Computed values

crystal	space group	functional	formation energy [eV/atom]
trigonal PbNbCSn	P3m1	DFT (PBE)	0.65
orthorhombic Sr2OI2	Cmmm	SevenNet-0 (machine-learned potential)	-2.08